Calculated properties

| Crystal | Space group | System | Functional | Remark | Result |
|---|---|---|---|---|---|
| aqueous species Ge(OGeH3)2(GeH3)–GeH3 | - | prior to attack on the bond marked by the dash | B3LYP-D4/C-PCM | - | Ge-Ge distance (bond to the leaving group) 2.447 Å |
| thermal-mode ALD Ru on Ru(0001) (precursor: Ru(CH2C(CH3)C(CH3)CH2)(CO)3, co-reactant: O2) | - | doses: 10 Pa for 2 s then 100 Pa for 10 s, with 5 s purges, dmbd: 2,3-dimethylbutadiene | a mean-field microkinetic model on rev-vdW-DF2 (worse than guessing on published processes) | this model missed its lab check; the model has no sink for the precursor's carbon, so any that stays limits growth; no growth of Ru, with solid RuO2 favoured; that may be false, as this functional puts deposition too far uphill; a gap in growth may be false, as a full layer can jam in the model | net Ru growth per cycle (200 °C) 0.00 atoms/nm² |
| single adatom of Ni at a step of type A (square microfacet) on Os(0001) | - | - | PBEsol | - | energy at the step's foot relative to the terrace -1.097 eV |
| β-Si3N4 | P63/m | Hf on Si's site next to Si on N's site, charge 0, spin 1/2, on the N site with 3 Si at a mean 1.74 Å, about C1 symmetry, nucleus: Si with 4 N at 1.71 to 1.73 Å, 5.14 Å from the atom with the most spin | PBEsol on HSE06 geometries | the isotropic part lacks core polarization | isotropic ²⁹Si hyperfine coupling a -11.3 MHz; axial ²⁹Si hyperfine coupling b (A∥ = a + 2b) -0.81 MHz |
| the gas-phase ligand exchange WOF4 + In(CH3)3 → WO(CH3)F3 + In(CH3)2F | - | - | ωB97X-D3(BJ) | - | transition-state entropy at 298 K and 1 bar (relative to the separated reactants, singlet path, step 2 of 2) -175.3 J/(mol K); zero-point contribution to the transition-state enthalpy (relative to the separated reactants, singlet path, step 2 of 2) 6.5 kJ/mol |
| clean m-HfO2(-111) | - | C atom (bonded to 3 H and C; one of 3 alike) of intact adsorbed dicobalt hexacarbonyl tert-butylacetylene, adsorbate coverage of 0.76 per nm² | r²SCAN+rVV10 | at best metastable, as a reacted form is lower | bond length C-H 1.09 Å; bond length C-C 1.54 Å; height above the adsorbate-free surface's top heavy atom 5.0 Å |
| reaction RhCl(CO)2* → RhCl(CO)* + CO* on the Al/Rh termination of RhAl(110) precovered by C2H5 at 4.0 per nm² | - | lateral cell area: 1.01 nm² | harmonic transition-state theory on RPBE//rev-vdW-DF2 | may be too fast, as any rise to the separated fragments isn't counted | log10 of the forward rate constant in s⁻¹ (200 °C) 11.1; log10 of the forward rate constant in s⁻¹ (300 °C) 11.4; log10 of the forward rate constant in s⁻¹ (400 °C) 11.6; log10 of the reaction probability per collision from the gas (300 °C, if the layer doesn't block it) -0.2 |
| In-Ga-Zn oxide (amorphous, 3:1:1 metal atomic ratio) | - | Zn atom (bonded to 4 O at 1.92 to 2.02 Å), no defects, quench #6 | r²SCAN | such values missed their lab check; a learned potential made the glass | quadrupole coupling C_Q of ⁶⁷Zn -14.6 MHz; field-gradient asymmetry η 0.32 |
| SiH3SiHSiH3 adsorption on the Ru/Si-terminated CsCl-type RuSi(110) surface bearing 7.2 Cl per nm² | - | lateral cell area: 0.97 nm² | optB88-vdW//rev-vdW-DF2 | the same calculation in rev-vdW-DF2 missed its lab check on clean surfaces; the surface itself rearranges; the layer rearranges into a higher form than its reference, and a lower one may exist; an adsorbate has partly split; an adsorbed state may be short-lived; a bond is so stretched that an adsorbate may be little more than its pieces; the clean surface was searched harder than the layer | change in adsorption energy from the clean surface (positive if weaker) 0.88 eV |
| wet-etch step hydrolysing the Ge-H bond of GeH2(SiH3)-H (SiGe cluster model) with water and assisting H3PO4 | - | direct reaction in 1 M etchant without forming an adduct, 3 extra explicit solvent waters | ωB97M-V/SMD//B3LYP-D4 | this method missed its lab check; the change with temperature is unreliable; ωB97M-V's barriers for Ge and SiGe are far above those from measured etch rates | Gibbs energy barrier at 80 °C (largest rise from the reactants or any minimum reached first) 166.7 kJ/mol; log10 of the Eyring rate per bond in s⁻¹ (80 °C, 1 mol/L of etchant) -11.8; Gibbs energy barrier at 160 °C (largest rise from the reactants or any minimum reached first) 181.7 kJ/mol; log10 of the Eyring rate per bond in s⁻¹ (160 °C, 1 mol/L of etchant) -8.9 |
| amorphous InGaZnO4 (cooled at 270 K/ps) | - | O atom (neighbours Ga at 1.86 Å (which has 4 O), Zn at 2.01 Å (4 O), Zn at 2.06 Å (4 O), In at 2.43 Å (4 O); 5.17 Å from the defect) at an O vacancy holding one H (charge 0; as H on metal; the missing O was bonded to 2 In and 2 Zn; nearest metals Zn at 1.7 Å, Zn at 1.8 Å, Ga at 2.7 Å, In at 2.7 Å and Ga at 3.3 Å) | LAK on r²SCAN geometries | not checked against measurements; a learned potential made the glass; it may ionize in a larger cell; this form is never the stable one in HSE06 | isotropic ¹⁷O hyperfine coupling -97.0 MHz; principal ¹⁷O hyperfine value (smallest in size) -86.0 MHz; principal ¹⁷O hyperfine value (middle in size) -86.0 MHz; principal ¹⁷O hyperfine value (largest in size) -118 MHz |
| alpha-quartz SiO2 | P3_221 | Ga_Si-S_O associate, charge 0, spin 1/2, about C1 symmetry, nucleus: Si with 3 O at 1.59 to 1.60 Å and 1 S at 2.12 Å, 2.12 Å from the atom with the most spin | HSE06 | the isotropic part lacks core polarization | principal ²⁹Si hyperfine value (smallest in size) 24.1 MHz; principal ²⁹Si hyperfine value (middle in size) 24.6 MHz; principal ²⁹Si hyperfine value (largest in size) 26.0 MHz |
| V_O defect in amorphous In-Sn-Zn oxide, In/Sn/Zn = 4/1/1 | - | - | HISS | a learned potential made the glass; not checked against measurements; only 5 of 24 sites gave a value; in r2SCAN it would probably ionise first at most sites; a larger cell would probably lower r2SCAN's barrier at most sites | standard deviation over sites of the lowest single-hop barrier (charge 0, the vacancy moves) 0.69 eV |
| (000-1) face of 4H-SiC with one H on each top C atom, after adsorbing 4.1 H atoms per nm² | - | removal of one surface atom as SiH(g), A = 0.98 nm² per surface cell | HSE06//r²SCAN+rVV10 | not checked against measurements; a rebuilt layer, which a real surface needn't reach; an upper bound; on the hexagonally stacked one of this polytype's two terraces | removal energy (at the easiest site found, with any ligands taken from the surface) 9.16 eV |
| a-InZnO (In:Zn = 1:1) | - | metal with a share of the trapped electrons at an O vacancy (charge 0) | HSE06 on r²SCAN geometries | such values missed their lab check, which had only other elements; a learned potential made the glass; some sites may ionize in a larger cell; some sites aren't minima in HSE06; some sites include a lasting rearrangement of the glass | size of the quadrupole coupling C_Q of ¹¹⁵In (mean over 26 sites where that is In) 243 MHz; size of the quadrupole coupling C_Q of ¹¹⁵In (lowest of 26 sites where that is In) 94 MHz; size of the quadrupole coupling C_Q of ¹¹⁵In (highest of 26 sites where that is In) 442 MHz; scatter (1σ) of the size of the quadrupole coupling C_Q of ¹¹⁵In (over 26 sites where that is In) 88 MHz; size of the quadrupole coupling C_Q of ¹¹⁵In (mean over the 10 sites where it's bonded to 3 O) 273 MHz; size of the quadrupole coupling C_Q of ¹¹⁵In (mean over the 10 sites where it's bonded to 4 O) 246 MHz |
| bare RuAl(110) | - | ordered monolayer of the carboxylic acid C7H5F9O2 (R-COOH → RCOO* + ½ H2, R = 1H,1H,2H,2H-perfluorohexyl) | rev-vdW-DF2 | not checked against measurements; r2SCAN+rVV10's magnetism here may be an artefact; a small difference, which magnifies errors | reaction energy per added molecule (on going from 2.28 to 2.66 per nm², negative if favourable) -1.0 eV; reaction energy per added molecule (on going from 2.66 to 3.19 per nm², negative if favourable) -2.2 eV |
| Si-Ge oxidation reaction of Si(OH)3-Ge(GeH3)3 (a molecular model of SiGe) with aqueous peroxyacetic acid | - | 3 more waters included explicitly, 1 mol dm⁻³ etchant, oxidation proceeds stepwise | LC-ωPBE-D3(BJ)/SMD//B3LYP-D4 | this method missed its lab check | Gibbs energy of the reactant complex relative to the separated reactants (25 °C) 13.0 kJ/mol; Gibbs energy of the first transition state relative to the separated reactants (Si-O forms and H transfer, 25 °C) 70.0 kJ/mol; Gibbs energy of the first intermediate relative to the separated reactants (adduct, 25 °C) 73.2 kJ/mol; Gibbs energy of the second intermediate relative to the separated reactants (adduct, 25 °C) 41.8 kJ/mol; Gibbs energy of the third transition state relative to the separated reactants (Ge-O forms, Si-Ge breaks, O-O breaks and H transfer, 25 °C) 85.9 kJ/mol; Gibbs energy of the product complex relative to the separated reactants (25 °C) -447.8 kJ/mol |
| N,N'-dimethylacetamidinate complex Al(Me-amd)I2 adsorbed on the Al-terminated (100) surface of NiAl | - | Me-amd: N,N'-dimethylacetamidinate | detailed balance with unit sticking on RPBE//rev-vdW-DF2 | the same calculation in rev-vdW-DF2 missed its lab check on binding energies; a bond is so stretched that an adsorbate may be little more than its pieces | log10 of the desorption rate constant in s⁻¹ (200 °C) 6.4; log10 of the desorption rate constant in s⁻¹ (300 °C) 9.0; log10 of the desorption rate constant in s⁻¹ (400 °C) 10.8 |
| N on O's site in amorphous Ga-Zn oxide (Ga:Zn = 1:1) | - | mean over sites | HISS | a learned potential made the glass; not checked against measurements, and a related check on crystals missed | transition level below conduction band (+1/-1) 1.84 eV; transition level above valence band (+1/-1) 2.02 eV |
| IrSi | Pnma | Ga on Si's site, rich limits set by the pure elements or spontaneous vacancies, ignoring other compounds | PBEsol on r²SCAN geometries | not checked against measurements | solution energy (Ir-rich, Ga from bulk Ga) -0.58 eV; solution energy (Si-rich, Ga from bulk Ga) 0.88 eV |
| otherwise bare InP(110) | - | reaction In(CH3)2* → InCH3* + CH3* (decomposition of an adsorbed fragment; the group's CH3 moves to a surface In atom that is bonded to its site, and its In atom bonds to a surface In atom that is bonded to its site) at two bonded surface atoms (In-CH3 and P-In(CH3)2), lateral cell area of 1.47 nm² | ωB97M-V//r²SCAN+rVV10 | not checked against measurements; the surface rearranged as it relaxed | reaction energy 0.21 eV |
| atomic I adsorbed on Al/Cu-terminated θ-CuAl2(101) | - | - | detailed balance with unit sticking on RPBE//rev-vdW-DF2 | the same calculation in rev-vdW-DF2 missed its lab check on binding energies | log10 of the desorption rate constant in s⁻¹ (200 °C) -11.2; log10 of the desorption rate constant in s⁻¹ (300 °C) -6.8; log10 of the desorption rate constant in s⁻¹ (400 °C) -3.7 |
| Mo(PhMe)2 adsorbed on Mo(110) precovered with 9.1 NH per nm² | - | lateral cell area: 1.75 nm² | r²SCAN+rVV10//rev-vdW-DF2 | the same calculation in rev-vdW-DF2 missed its lab check on clean surfaces; the layer has a lower arrangement that the search missed | adsorption energy (negative if bound) -1.19 eV; change in adsorption energy from the clean surface (positive if weaker) 1.15 eV |
| Ir(hfac)(CO)2 adsorbed on Ir(211) precovered with 5.5 CH3 per nm² | - | 1.82 nm² cell, hfac: hexafluoroacetylacetonate | r²SCAN+rVV10//rev-vdW-DF2 | the same calculation in rev-vdW-DF2 missed its lab check on clean surfaces | adsorption energy (negative if bound) -3.39 eV |